First-principles data

compound  space group  functional  remark  magnetic moment [μB/atom]
Rb3Sn2F7  Fmm2  r2SCAN  -  0.00
Cs3TlCl4  R3m  r2SCAN  -  0.00
LiCdIn  Pmma  r2SCAN  -  0.00
MgMoO4  P-421m  r2SCAN  -  0.00
BiAsO4  Pmn2_1  r2SCAN  -  0.00
CrB-type SrGe  Cmcm  PBEsol  -  0.00
CeN  Fm-3m  r2SCAN  the magnetic order is undecided  0.34
Li3BiS3  P4/nmm  r²SCAN+rVV10  -  0.00
Y2O2Se  P-3m1  r2SCAN  -  0.00
TlVO3  R-3  r²SCAN+rVV10  -  0.00
Tl3Bi  R-3m  r2SCAN  -  0.00
ordered Sn0.5Ge0.5Se  P4/mmm  r²SCAN+rVV10  -  0.00